hexagonal Zr3RhNi2Ga3(10-10) surface [P-62m] (12.0 Å film) was studied in r2SCAN meta-GGA, where its density of states within about 0.2 eV of the Fermi energy equals 0.730 states/eV per atom.
monoclinic Zr5Ni2(100) surface [C2/c] (7.6 Å film) was studied in WC, where its density of states within about 0.2 eV of the Fermi energy equals 1.032 states/eV per atom.
tetragonal SrMnGe(100) surface [P4/nmm] (9.9 Å film) was studied in HSE06 hybrid DFT, where its density of states within about 0.2 eV of the Fermi energy equals 0.359 states/eV per atom, its spin polarization around the Fermi energy equals 37.61 % and its largest atomic spin magnetic moment equals 3.913 Bohr magnetons.
The (11-20) surface of BaYPd2Ga2 [P-3m1] (9.0 Å film) was studied in HISS, where its density of states within about 0.2 eV of the Fermi energy equals 0.623 states/eV per atom.
Within r2SCAN meta-GGA, orthorhombic MnFe5Co2 [Cmm2] is found to have a density of states within about 0.2 eV of the Fermi energy of 0.658 states/eV per atom, a spin polarization around the Fermi energy of -56.47 % and a largest atomic spin magnetic moment of 3.534 Bohr magnetons.
Within DFT (PBEsol), cubic MgLaAgIn [F-43m] is found to have a density of states within about 0.2 eV of the Fermi energy of 0.440 states/eV per atom, a mean carrier speed at the Fermi energy of 6.368 10⁵ m/s, a Hill shear modulus of 20.63 GPa, a Hill Young's modulus EH of 55.55 GPa, an elastic stiffness constant C11 of 79.84 GPa and an elastic stiffness constant C12 of 50.32 GPa.
Within DFT (PBEsol), monoclinic Sc8C2O(110) surface [C2/m] (16.8 Å film) is found to have a density of states within about 0.2 eV of the Fermi energy of 1.181 states/eV per atom.
tetragonal Ta2Rh(101) surface [I4/mcm] (11.9 Å film) was studied in v2-sregTM, where its density of states within about 0.2 eV of the Fermi energy equals 0.954 states/eV per atom.